Simulation summary

Crystal	Symmetry	Method	Result
germanium diselenide	Fdd2	DFT (r2SCAN)	V/N 28.1 Å3/atom
Cs2LiDyBr6	P4/mmm	DFT (r2SCAN)	highest spin moment of any atom 4.799 Bohr magnetons